chalcopyrite InAgS2; DFT (PBEsol); highest Γ-point phonon frequency of the simulation cell: 311.9 cm-1
GaAu3 (space group Pm-3m, no. 221); PET-OMAD-S (machine-learned potential); highest Γ-point phonon frequency of the simulation cell: 159.8 cm-1
In2AlBP4 (space group I-42m); r²SCAN+D3(BJ); highest Γ-point phonon frequency of the simulation cell: 604.5 cm-1
perovskite SnBaO3; rigid-ion Morse (force field); highest Γ-point phonon frequency of the simulation cell: 817.6 cm-1
Cu2ZnSnS2TeSe (space group Cm); r2SCAN meta-GGA; highest Γ-point phonon frequency of the simulation cell: 302.2 cm-1; mixing enthalpy with respect to Fmm2 Cu2ZnSnS2Se2 and Fmm2 Cu2ZnSnS2Te2: 2.066 meV atom⁻¹
In4SrBa2O9 (space group R32, no. 155); r2SCAN meta-GGA; highest Γ-point phonon frequency of the simulation cell: 653.5 cm-1
Cu4Cs4Te3Se (space group Cm, no. 8); MACE-MPA-0 (machine-learned potential); highest Γ-point phonon frequency of the simulation cell: 286.7 cm-1; mixing enthalpy with respect to Cmcm CsCuSe and Cmcm CsCuTe: 6.565 meV atom⁻¹
Be4Se3S (space group Amm2, no. 38); HSE06 hybrid DFT; highest Γ-point phonon frequency of the simulation cell: 589.7 cm-1; mixing enthalpy with respect to P42/mnm BeS and P42/mnm BeSe: 10.88 meV atom⁻¹